Simulation summary

GGA-PBEsol gives a neutral Ba vacancy in Ba2ScP2 (C2/c) (30-atom cell, from the pure elements) a formation energy of 1.5 eV.
r2SCAN+rVV10 gives a v(Ta)⁰ center (site 2 of 2) in AlC₄Ta₂Ti (No. 10) (32-atom cell, μi = μi(pure element)) a formation energy of 7.2 eV.